Calculations on MnMoIr6 (No. 187) (magnetic configuration: parallel) with PBEsol yield a cell parameter a of 5.439 angstrom, a c-axis lattice parameter of 4.337 angstrom, a density of 19.49 g/cc and an average nearest-neighbor distance ⟨dNN⟩ of 2.674 angstrom.

With r2SCAN, we obtain for Pt4Cu3Al (No. 139) (biaxial ε∥ = +2%, (001) plane) a mean density of states in a window of roughly ±0.2 eV centred on EF of 0.343 states/eV per atom and an E_strained − E_unstrained of 3.630 meV per atom.

Calculations on Pt5Cu (No. 189) with PBEsol yield a min. optical phonon freq. at Γ (imag. as negative) of 55.54 1/cm.

Calculations on HgZn3S3Te (No. 160) (biaxial ε∥ = +0.8%, (0001) plane) with HSE06 yield a calculated Eg of 0.00 eV.